| Formula | Symmetry | Theory | Bandgap calculated with spin–orbit coupling (SOC) [eV] |
|---|---|---|---|
| BaPtTe | P63/mmc | hybrid DFT (HSE06) | 0.00 |
| orthorhombic Ni2Pt2Cu | Immm | DFT (r2SCAN) | 0.00 |
| hexagonal K3Li2Ba3Al4O2(BO3)6F | P-62c | hybrid DFT (HSE06) | 5.88 |
| hexagonal LaCuAu | P-6m2 | DFT (r2SCAN) | 0.00 |
| tetragonal La2Ni4SbP3 | P-4m2 | hybrid DFT (HSE06) | 0.00 |
| tetragonal Mg5In2Sn | I4/mmm | DFT (r2SCAN) | 0.00 |
| tetragonal ZrPt5P | P4/mmm | DFT (r2SCAN) | 0.00 |
| La2SnSi | Amm2 | DFT (r2SCAN) | 0.00 |